DFT results

| Formula | Space group | Case | lab value | Method | Result |
|---|---|---|---|---|---|
| WC-type MoP | - | - | - | GGA-PBEsol | density of states within about 0.4 eV of the Fermi level 0.405 states/eV per atom |
| Ti3NbSi4 | Pmmm, orthorhombic | - | - | r²SCAN | density of states within about 0.4 eV of the Fermi level 0.573 states/eV per atom |
| WGe2 | I4/mmm, tetragonal | Ta atom occupying a W lattice site (Ta_W), 11.1% Ta doping | - | GGA-PBE | density of states within about 0.4 eV of the Fermi level 0.306 states/eV per atom |
| Au3Sc | P63/mmc, hexagonal | neutral vacant Sc site (Vac_Sc), supercell size: 24 atoms | - | GGA-PBE | density of states within about 0.4 eV of the Fermi level 0.512 states/eV per atom |
| NaBi | P4/mmm | - | - | GGA-PBEsol | density of states within about 0.4 eV of the Fermi level 0.380 states/eV per atom |
| SnSiGe2 | P3m1 | Nb substituting for Sn, under +2% of biaxial strain in the (0001) plane, 1 in 9 | - | GGA-PBE | density of states within about 0.4 eV of the Fermi level 0.169 states/eV per atom |
| CsCl-type HgMn | Pm-3m, cubic | - | ordered moment = 3.9 μB (for Mn, neutron diffraction) | PW91 | density of states within about 0.4 eV of the Fermi level 0.568 states/eV per atom; largest spin moment on one atom 4.021 μB |
| CdCuO2 | P3m1 | Fe substituting for Cu (site 2 of 2), 25% Fe | - | GGA-PBEsol | density of states within about 0.4 eV of the Fermi level 0.547 states/eV per atom; largest spin moment on one atom 3.229 μB |